First-principles data

According to r2SCAN meta-GGA, Zr$_3$Ga$_5$ (Pmmm) has a mean atomic volume of 18.0 Å³ per atom. At the r2SCAN meta-GGA level, Cd$_3$Hg$_2$Te$_5$ (Imm2) shows a mean atomic volume of 35.4 Å³ per atom. According to DFT (PBEsol), Ba$_2$Sc$_2$Sn$_2$O (I4/mmm) has a mean atomic volume of 26.6 Å³ per atom. At the HSE06+D3(BJ) level, WReS2Te2 (Cm) (at 2 GPa) shows a mean atomic volume of 19.3 Å³ per atom. At the r2SCAN meta-GGA level, Sc2GaAlN4 (I-4) (+3% uniaxial strain along [110]) shows a mean atomic volume of 12.6 Å³ per atom. According to r2SCAN meta-GGA, HgIn$_4$P$_4$Te (R3m) has a mean atomic volume of 27.4 Å³ per atom. According to r²SCAN-L, MgCd$_3$Ti$_4$Bi$_4$ (Amm2) has a mean atomic volume of 23.0 Å³ per atom. At the r²SCAN+SOC level, LaPdCuZn (R3m) shows a mean atomic volume of 20.0 Å³ per atom. According to DFT (PBEsol), Mo$_8$Pd (I4/mmm) has a mean atomic volume of 15.3 Å³ per atom. At the r2SCAN meta-GGA level, Sr$_2$Se$_3$ (P$\bar{1}$) shows a mean atomic volume of 30.2 Å³ per atom. According to HSE03+SOC, CoGa$_2$Al$_6$ (P$\bar{6}$2m) has a mean atomic volume of 15.8 Å³ per atom. At the optB88-vdW level, Ca2MoAgO6 (C2/m) shows a mean atomic volume of 13.2 Å³ per atom.